First-principles data

According to r²SCAN, rhombohedral Sr₆CdHf(BO₃)₆ (R3̄) has a bulk modulus B0 of 79 GPa.

According to r²SCAN+rVV10, tetragonal InSn₃Se₄ (P4/mmm) has an In-site Vzz of 0.45 ×10²¹ V/m², an EFG asymmetry parameter η at the In site of 0.00, a magnitude of e²qQ/h at the In site of 8.33 MHz and a highest In NQR frequency of 1.39 MHz.

At the r²SCAN level, Pd8In2P (P4/mmm) shows an unscreened plasma energy of the conduction electrons of 3.74 eV, an unscreened plasma energy (minimum over polarisation directions) of 2.82 eV, a plasmonic quality factor −ε1/ε2 at 633 nm of 0.43, an absorptance averaged over the solar spectrum in the opaque limit of 36 %, a visible light transmittance of a 10 nm film of 21 % and a width of the hyperbolic region of 0.00 eV.

According to r²SCAN, La2Co3IrSi4 (P-4m2) has a calculated band gap of 0.00 eV.

At the r²SCAN level, Fe2Rh3Al (Cmmm) shows a bulk modulus B0 of 213 GPa.

According to r²SCAN, cubic Ti₄Ni₂C (Fd3̄m) has an atomic volume of 13.1 Å3/atom.

According to r²SCAN, trigonal SrPtSeO₆ (P312) has a CBM effective mass of 2.10 m₀.

At the r²SCAN level, orthorhombic YSc₂Zn (Immm) shows a bulk modulus B0 of 60 GPa.